Simulation summary

| Compound | Symmetry | Functional | Lattice constant a [Å] | Lattice constant c [Å] |
|---|---|---|---|---|
| trigonal TaW$_{2}$MoSe$_{8}$ | P3m1 | PBE+D3(BJ) | 3.317 | 25.42 |